Simulation summary

| crystal | space group | functional | mean atomic volume [Å3/atom] |
|---|---|---|---|
| Ca₄La₄IrRu | No. 139 | DFT-r2SCAN | 37 |